Simulation summary

| formula | symmetry | system | functional | remark | result |
|---|---|---|---|---|---|
| MoTiSe₂Te₂ | P6̄m2 | - | rVV10 | - | a 3.522 Å; unit-cell parameter c 13.69 Å; calculated density 6.290 g/cm³; ⟨dNN⟩ 2.693 Å |
| TiSiO₄ | I4̄m2 | - | MACE-MPA-0 (machine-learned potential) | without LO-TO splitting | top zone-centre optical mode 775 cm⁻¹ |
| BiAs₂PS₆ | Pm | - | DFT-LDA | doubtful | directional harmonic mean hole mass ⟨1/mh*⟩⁻¹ 1.277 mₑ |
| Ni2CuSn | I4/mmm | -2% biaxial strain in the (001) plane | hybrid DFT (HSE06) | doubtful: it relaxed to a cell whose proportions differ from the given one's by over 8% | calculated energy band gap 0.0 eV |
| HInS2 | R3m | - | PBEsol+D3(BJ) | - | volume per atom 19 Å^3/atom |
| AlNi₄Ru₂Ge₅ | I4/mmm | - | SOGGA | doubtful: the cell and its end members may not have kept one structure | formation energy referenced to the P4/mmm phases of RuNi₂Al₃ and RuNi₂Ge₃ -9.426 meV/atom |
| CoIrMnGe | F4̄3m | P = 9 GPa | DFT (r2SCAN) | without LO-TO splitting | top zone-centre optical mode 275 cm⁻¹ |
| Fe7Al2 | P-3m1 | +2.4% biaxial strain in the (0001) plane | EAM (force field) | without LO-TO splitting | top zone-centre optical mode 338 cm⁻¹ |
| BSi2As | I-42d | - | SOGGA | - | formation energy from the elements -0.1 eV atom⁻¹ |
| Cr₂V₄N₃ | C2 | - | DFT (PBEsol) | - | formation energy from the elements -0.9 eV atom⁻¹ |
| RuPdF₆ | R3̄ | (0001) biaxial strain, ε∥ = +1%, ε⊥ = 0 | DFT (PBEsol) | without LO-TO splitting | top zone-centre optical mode 551 cm⁻¹ |
| InTiHfN | P3̄m1 | - | rev-vdW-DF2 | - | formation energy from the elements -1.2 eV atom⁻¹ |
| La₂PSe | P4/mmm | - | DFT (r2SCAN) | - | density of states N(E) averaged over approximately EF ± 0.2 eV 0.378 states/eV per atom; ⟨vF⟩ 6.826 10⁵ m/s; direction-averaged Drude plasma frequency 4.185 eV; Drude ħω_p (ab-plane component) 4.176 eV; c-axis Drude plasma frequency 4.202 eV; directionally averaged resistivity–mean free path product 20.33 10⁻¹⁶ Ω m² |
| AgCa₂NaBr₆ | R3 | - | PET-OMat-S (machine-learned potential) | - | formation energy from the elements -1.7 eV atom⁻¹ |
| GaBP₂ | Cm | - | WC | - | electron effective mass 0.39 mₑ |
| AgNCO | P2₁/m | under uniaxial strain of -4.5% in the [100] direction | rVV10 | - | lowest zone-centre optic mode frequency (negative when imaginary) 38.19 cm⁻¹ |